Simulation summary

| Formula | Symmetry | System | Theory | Remark | Result |
|---|---|---|---|---|---|
| β-Si3N4(0001) with surface densities of 6.0 nm⁻² for NH2 and 6.0 nm⁻² for NH | - | band of the rock of CH3 bonded to N (mixed with the Hf-N stretch of N bonded to two C and Hf; the 4th highest in wavenumber of 4 such; one mode per cell) at the reacting site after the step N-H* + HfCp(NMe2)3 → N-Hf(C5H5)(NMe2)2* + HNMe2, 1.5 nm² cell | r2SCAN+rVV10 | the product may have lower forms; less sure, as it couples to atoms that were held | share of the named motion in the band 37 % |
| polar orthorhombic (Pca21) Hf0.5Zr0.5O2 with Ti on 6.25% of the cation sites | - | stress-free, one quasi-random Hf15Zr15Ti2O64 cell, uniform polarization reversal with oxygen crossing the cation planes, through Pbcm | PBEsol | the same calculation in r2SCAN+rVV10 missed its lab check; real films switch at far lower fields | intrinsic coercive field from the path's steepest slope (forward) 15.1 MV/cm; intrinsic coercive field from the path's steepest slope (backward) 15.2 MV/cm |
| Ti-site co-substituted BaTiO3 perovskite (1 Sc + 1 Ta, 8-f.u. cell) | - | lowest arrangement found, stress-free, space group Cm, pseudocubic axes a ≤ b ≤ c | PBEsol | the same calculation in PBEsol on the r2SCAN+rVV10 structure missed its lab check | optical permittivity along a 5.76; optical permittivity along b 5.76; optical permittivity along c 5.51 |
| glassy SiO_x at x = 1.75 (Si40O70 structural model) | - | reaction Si-O + H2O → Si-OH + H-O of one molecule with one Si-O bond, at one 1.63 Å bond picked for a low transition state, with the attacked Si bonded to 4 O, and the leaving O to 2 Si at an angle of 137° to the bond | PBE0-D3(BJ) on r2SCAN+rVV10 geometries | the glass is a bond-switching model | computed gap of the cell at Γ (before the molecule comes) 6.54 eV; computed gap of the cell at Γ (with the molecule beside it, before it reacts) 6.52 eV; computed gap of the cell at Γ (at the transition state) 6.60 eV; computed gap of the cell at Γ (in the product) 6.62 eV |
| am-SiO2 with a surface concentration of 4.1 Si-CH3 moieties per nm² | - | C atom (in a molecule with no bond to the surface; bonded to 2 H and 2 C) of intact adsorbed (3-aminopropyl)triethoxysilane, coverage 0.69 per nm² | r2SCAN ΔSCF on r2SCAN+rVV10 geometries | not checked against measurements; one small patch, and a learned potential made the glass | core-level C 1s binding-energy shift (relative to C bonded to 2 H and 2 C in gaseous APTES) -0.95 eV; initial-state part of the C 1s shift (relative to C bonded to 2 H and 2 C in gaseous APTES) -0.11 eV; final-state (screening) part of the C 1s shift (relative to C bonded to 2 H and 2 C in gaseous APTES) -0.84 eV |
| gaseous SbH2F | - | name: fluorodihydridoantimony | PBE0-D3(BJ)//ωB97X-D3(BJ) | not checked against measurements | vertical ionization energy 10.25 eV; adiabatic ionization energy (the cation is rearranged) 9.37 eV; adiabatic electron affinity 0.44 eV; anion vertical detachment energy 1.91 eV |
| pristine RuAl(110) | - | Cl atom (bonded to Si, and to Ru of the surface; one of 2 alike) of intact adsorbed SiMeCl3, coverage 1.00 per nm² | PBEsol ΔSCF on r2SCAN+rVV10 geometries | not checked against measurements; at best metastable, as a reacted form is lower | core-level Cl 2p3/2 binding-energy shift (relative to Cl bonded to Si in gaseous SiMeCl3, after adding the adsorbate-free surface's work function) -1.03 eV |
| the reaction CCHCHC(C)CHC* → CCHCHCCHC* + C* on Ru(0001) | - | - | r2SCAN+rVV10//rev-vdW-DF2 | not checked against measurements | reaction energy (each species adsorbed separately) -0.28 eV |
| β-Ga2O3 | C2/m | W on Ga's site, on the Ga site with 6 O neighbours at a mean 2.00 Å, net spin 1 μB at charge +2 and 2 μB at charge +1 | HISS | the carrier changes its orbital on the way; the host also self-traps holes; such barriers missed their lab check, and real ones can be far lower | Marcus capture barrier (hole capture at charge +1) 1.22 eV |
| a-InGaZnO (In:Ga:Zn = 3:2:1) | - | O atom (bonded to 2 Ga and 2 Zn at 1.83 to 2.16 Å), defect-free, quenched sample 1 | HSE06 on r2SCAN geometries | such values missed their lab check; a learned potential made the glass | quadrupole coupling C_Q of ¹⁷O -3.29 MHz |
| ZnInGaO4 | R3m | boron atom occupying a gallium lattice site, ordered model, charge +2, B relaxed off the site, no free-carrier scattering, 1e20 defects/cm³ | PBEsol (partly with r2SCAN force constants) + T-matrix and Boltzmann transport | the same calculation in r2SCAN missed its lab check on dopants that give free carriers; the defect's scattering is probably a little low; the real, disordered material conducts heat much less well | lattice thermal conductivity at 300 K (perpendicular to c) 16.5 W/(m K); lattice thermal conductivity at 300 K (along c) 14.1 W/(m K) |
| the gas-phase dissociative ionization e⁻ + TeH(NMe2) → TeH + NMe2⁺ + 2 e⁻ | - | - | PBE0-D3(BJ)//ωB97X-D3(BJ) | not checked against measurements; a ground state's spin is unsure; the ion is taken intact, though it has a lower isomer | thermochemical threshold energy at 0 K 10.27 eV |
| MeOH adsorbed on bare CoSi2(111), ending in a Si-Co-Si trilayer | - | coverage 0.91 per nm², intact | rev-vdW-DF2 | not checked against measurements | adsorption energy (negative if bound) -0.61 eV |
| Nb5Pt3O | P63/mcm | r2SCAN structure | PBEsol + Boltzmann transport with a constant mean free path | not checked against measurements | transverse orbital magnetoresistance Δρ/ρ (averaged over three axes, with field times mean free path at 100 T nm) 4.9 %; transverse orbital magnetoresistance Δρ/ρ (averaged over three axes, with field times mean free path at 1000 T nm) 96 %; longitudinal orbital magnetoresistance Δρ/ρ (averaged over three axes, with field times mean free path at 100 T nm) 2.3 %; longitudinal orbital magnetoresistance Δρ/ρ (averaged over three axes, with field times mean free path at 1000 T nm) 33 % |
| Si(100)-(2×1), with one F on each dimer atom | - | etch step (*Si)2(*SiF)SiF + HCl(g) → (*Si)2SiClF + *SiHF (HCl breaking the Si-Si dimer bond), 1.18 nm² cell | r2SCAN+rVV10 | - | zero-point correction to the activation barrier (from the adsorbed state) -0.05 eV; zero-point correction to the transition-state energy (relative to the separated reactants) -0.02 eV; zero-point correction to the adsorption energy before reaction 0.04 eV; zero-point correction to the reaction energy (from the separated reactants to the product) 0.07 eV |
| the reaction CH3* → CH2* + H* on Si-terminated PtSi(011) (axes b < a < c) | - | - | rev-vdW-DF2 | this method missed its lab check | activation barrier from the adsorbed reactant 1.88 eV |
| CH3OH* on Ir(111) at an EtCp precoverage of 1.9 nm⁻² | - | 1.61 nm² cell | optB88-vdW//rev-vdW-DF2 | the same calculation in rev-vdW-DF2 missed its lab check on clean surfaces; the clean surface's cell may differ in width; it binds differently on the clean surface | change in adsorption energy from the clean surface (positive if weaker) 0.06 eV |
| Ta(HN(CH3)2)(N(CH3)2)N adsorbed on N-terminated ε-TaN(10-11) | - | - | rev-vdW-DF2 | this method missed its lab check | formation energy (against Ta(s), CH4(g), NH3(g) and H2(g)) -0.45 eV |
| AlH2(acac)* on Al–Sc-terminated Al3Sc(111) | - | acac: acetylacetonate | RPBE//rev-vdW-DF2 | the same calculation in rev-vdW-DF2 missed its lab check | adsorption energy (negative if bound) 0.10 eV; formation energy (against Al(s), CH4(g), H2O(g) and H2(g)) 5.29 eV |
| dissociation of Al(CH3CH(CH3)O)I2* into Al(CH3CH(CH3)O)I* and I* on Al-terminated γ-TiAl(110) | - | - | rev-vdW-DF2 | - | Al-I distance in the transition state (breaking bond) 3.30 Å; magnitude of the transition state's imaginary frequency (rigid slab) 24 cm-1; net Bader charge on the adsorbate in the transition state -1.32 e; zero-point correction to the forward barrier -0.01 eV |
| 6-fold site of α-AlF3(01-12) | - | ligand transfer F* + AlCl(CH3)2 → CH3* + AlFCl(CH3), which hands CH3 to a top Al atom (originally bonded to 6 F), 1.92 nm² cell | transition-state theory on RPBE//r2SCAN+rVV10 | r2SCAN+rVV10 missed its lab check on barriers; a higher saddle may lie on the way; a lower path may exist; the barrier may be largely the molecule's release from another site; the products lie above the transition state; the saddle may be that of another motion | log10 of the rate constant of crossing the barrier in s⁻¹ (from the adsorbed state, 150 °C) -5.0; log10 of the rate constant of crossing the barrier in s⁻¹ (from the adsorbed state, 250 °C) -1.7; log10 of the rate constant of crossing the barrier in s⁻¹ (from the adsorbed state, 350 °C) 0.5 |
| gas-phase ligand exchange Al(CH3CH(CH3)O)(CH3)2 + SiH2Cl2 → Al(CH3CH(CH3)O)(CH3)Cl + SiH2ClCH3 | - | - | transition-state theory with Eckart tunneling on ωB97M-V//ωB97X-D3(BJ) | not checked against measurements | log10 of the reaction probability per collision (100 °C, high-pressure limit) -16.7; log10 of the reaction probability per collision (200 °C, high-pressure limit) -14.6; log10 of the reaction probability per collision (300 °C, high-pressure limit) -13.3; log10 of the reaction probability per collision (400 °C, high-pressure limit) -12.3 |
| an extra Co atom in amorphous CaMgSi2O6 | - | charge -1, Fermi level at mid-gap, mean over cells' lowest sites | r2SCAN | not checked against measurements; a learned potential made the glass | solution energy (against bulk Co) 4.04 eV; solution energy (against a free Co atom) -0.59 eV |
| rock-salt YAs | - | r2SCAN structure | r2SCAN+SOC | - | ballistic conductance per area (across the (001) plane) 0.0715 ×10¹⁵ S/m²; ballistic conductance per area (across the (110) plane) 0.0716 ×10¹⁵ S/m²; ballistic conductance per area (across the (111) plane) 0.0729 ×10¹⁵ S/m² |
| SiI2(a) → SiI(a) + I(a) step on the C49-TiSi2(021) slab terminated by Si (bulk cell with a < c < b) | - | - | harmonic transition-state theory on RPBE//rev-vdW-DF2 | an adsorbate has partly split; the saddle has no imaginary mode on a rigid slab | log10 of the forward rate constant in s⁻¹ (200 °C) 12.1; log10 of the forward rate constant in s⁻¹ (300 °C) 12.1; log10 of the forward rate constant in s⁻¹ (400 °C) 12.1 |
| InAs (F-43m) with Te on 3.7% of the As sites (6.6×10²⁰ cm⁻³) | - | periodic array of neutral dopants, at the undoped r2SCAN+rVV10 lattice, no spin-orbit coupling | HSE06 on r2SCAN geometries | not checked against measurements | number of free electrons per dopant 1; computed band gap of the undoped host 0.394 eV |
| the gas-phase reaction WF4(OH)2 → WF3(OH)2 + F | - | - | ωB97M-V//PBE0-D3(BJ) | - | bond dissociation enthalpy at 298 K 442.4 kJ/mol; Gibbs energy of reaction at 298 K and 1 bar 401 kJ/mol; Gibbs energy of reaction at 500 K and 1 bar 374 kJ/mol; Gibbs energy of reaction at 700 K and 1 bar 346 kJ/mol |
| Langmuir–Hinshelwood step AlF(a) + H(a) → Al(a) + HF(a) on the (110) face of W | - | - | rev-vdW-DF2 | - | Al-F distance in the transition state (breaking bond) 4.20 Å; F-H distance in the transition state (forming bond) 0.95 Å; magnitude of the transition state's imaginary frequency (rigid slab) 93 cm-1; net Bader charge on the adsorbate in the transition state 0.59 e; zero-point correction to the forward barrier 0.03 eV |
| Cu | Fm-3m | in tension along [100], other stresses relaxed | r2SCAN | past the first instability in r2SCAN | true tensile stress (at 35% tensile strain) 27.8 GPa; true tensile stress (at 37.5% tensile strain) 27.9 GPa; true tensile stress (at 40% tensile strain) 27.8 GPa; true tensile stress (at 42.5% tensile strain) 27.4 GPa; true tensile stress (at 45% tensile strain) 26.8 GPa |
| F⁻ + TaF4(PH3)⁺ ion-pair channel of gas-phase TaF5(PH3) under electron impact | - | - | PBE0-D3(BJ)//ωB97X-D3(BJ) | not checked against measurements | thermochemical threshold energy at 0 K 9.38 eV |
| gaseous ZrCpF | - | name: (cyclopentadienyl)fluorozirconium | binary-encounter-Bethe (BEB) theory on Hartree-Fock orbitals with an ωB97M-V threshold | not checked against measurements; Hartree-Fock's electronic state may differ from DFT's | total electron-impact ionization cross section at 50 eV 15.3 Å²; total electron-impact ionization cross section at 70 eV 16.2 Å²; total electron-impact ionization cross section at 100 eV 15.8 Å²; total electron-impact ionization cross section at 200 eV 12.7 Å²; total electron-impact ionization cross section at 500 eV 7.54 Å²; total electron-impact ionization cross section at 1000 eV 4.60 Å² |
| ZnO | - | oxygen self-interstitial, charge +1, C1 symmetry, local vibrational mode: the only one, mainly a stretch of O-O | r2SCAN | its lab check passed, but had no case like this; a nearby empty level may soften the modes too much | harmonic wavenumber 1015 cm-1; harmonic wavenumber (¹⁸O in place of ¹⁶O at the defect's O) 986 cm-1; harmonic wavenumber (¹⁸O in place of ¹⁶O at an O 1.36 Å from the defect's O) 987 cm-1 |